Calculated properties

1. Mn2Rh2S5 (R3m): r2SCAN+rVV10 mean atomic volume 17.4 A^3/atom
2. half-Heusler NbRuSb: the relaxation of a second structure type (r2SCAN) change in DFT band gap on transformation to the ZrBeSi-type structure -0.57 eV, volume change on transformation to the ZrBeSi-type structure -12.0 %
3. BeB<sub>2</sub>O<sub>4</sub> (Cmc2<sub>1</sub>, #36): r2SCAN meta-GGA density 3.26 g/cm^3, energy of cohesion 6.53 eV atom⁻¹
4. La<sub>2</sub>MnGa<sub>10</sub> (I4/mmm, #139): DFT (PBEsol) density 6.97 g/cm^3, energy above the convex hull of competing phases 45 meV/atom, N(E<sub>F</sub>) 0.40 per eV per atom
5. MgBO2F (P21/c): r2SCAN meta-GGA computed band-gap energy 7.64 eV
6. BiPO4 (Pnma), (100) surface: r2SCAN meta-GGA γ<sub>surf</sub> 0.72 J m-2
7. SrTa<sub>2</sub>H<sub>6</sub> (Cc, #9): r2SCAN meta-GGA density 8.47 g/cm^3, energy of cohesion 3.88 eV atom⁻¹, N(E<sub>F</sub>) 0.295 per eV per atom
8. Li<sub>2</sub>Ba<sub>4</sub>Hf<sub>5</sub>Ta<sub>6</sub>O<sub>23</sub> (P-3m1, #164): r2SCAN meta-GGA bulk modulus B 180 GPa
9. Fe<sub>5</sub>Si<sub>2</sub>S (I4/mmm, #139): r2SCAN meta-GGA mean atomic volume 12.9 A^3/atom
10. Pb<sub>2</sub>PoS (R-3m, #166): r2SCAN+rVV10 mean atomic volume 31.2 A^3/atom
11. Fe<sub>3</sub>IrO<sub>6</sub> (R-3, #148): HSE06 hybrid DFT computed band-gap energy 2.07 eV
12. LiMgZnCoMn<sub>2</sub>O<sub>8</sub> (P4<sub>3</sub>, #78): HSE06 hybrid DFT largest site-resolved magnetic moment 2.57 μB, saturation magnetization 0.52 T